r²SCAN run on Ti2AlC (P63/mmc, No. 194), MAX phase, relaxed shear along [2-1-10] on (0001) finished: minimum Ti–Al distance at maximum stress among atoms that are neighbors in the unstrained crystal = 2.78 Å, maximum Ti–Al bond length at peak stress (bonds as defined in the unstrained crystal) = 3.22 Å, minimum Ti–C distance at maximum stress among atoms that are neighbors in the unstrained crystal = 2.07 Å, maximum Ti–C bond length at peak stress (bonds as defined in the unstrained crystal) = 2.13 Å, d_min(Al–Al) at peak stress (neighbor pairs of the unstrained lattice) = 3.04 Å, maximum Al-Al distance at maximum stress among pairs that are neighbors at zero strain = 3.06 Å